Calculated properties

Calculations on an ordered monolayer of the thiol C2H6S (R-SH → RS* + ½ H2, R = ethyl) on adsorbate-free Mo(110) surface with r2SCAN+rVV10 on rev-vdW-DF2 geometries (remark: this kind of calculation missed its lab check) yield a SAM packing density with the lowest energy per adsorbate (3.58 vs 4.09 vs 4.77) of 3.58 molecules/nm².